amorphous In-Ga-Zn oxide (In:Ga:Zn = 2:1:3), In atom (with a share of the trapped electrons; neighbours O at 2.09, 2.12, 2.27 and 2.54 Å; nearest metal Zn at 2.54 Å; 5.04 Å from the defect) at interstitial H (charge -1; as a hydroxyl; nearest metals Zn at 2.3 Å, Zn at 2.4 Å, Zn at 2.5 Å, Zn at 2.6 Å and In at 2.8 Å) by HSE06 on r2SCAN geometries (remark: such values missed their lab check, which had only other elements; a learned potential made the glass; metals trap two of the electrons, and in HSE06 such forms are almost never as stable as charge +1; includes a lasting rearrangement of the glass) → ¹¹⁵In quadrupolar coupling constant C_Q -498 MHz, electric field gradient asymmetry parameter 0.24